DFT results

compound, space group, method, free-carrier plasma frequency [eV], √⟨v_F²⟩ [×10⁵ m/s], figure of merit ρ0λ [×10⁻¹⁶ Ω m²], minimum unscreened plasma frequency [eV], maximum Drude plasma frequency [eV], electrical resistivity times electron mean free path (ρ·λ) for transport along the best axis [×10⁻¹⁶ Ω m²]
Tc₂Al, I4/mmm, r²SCAN, 4.96, 4.73, 10.7, 4.39, 5.21, 9.84
Tb₂ReB₆, Pbam, r²SCAN, 2.30, 3.50, 35.5, 1.27, 3.25, 18.4